Calculated properties

Compound	Space group	Functional	E_f [eV per atom]
Y2ZnSb4	P-4m2	PET-MAD-S 1.6 (machine-learned potential)	-0.80
Lu4SnSiS2	I-4m2	hybrid DFT (HSE06)	-1.38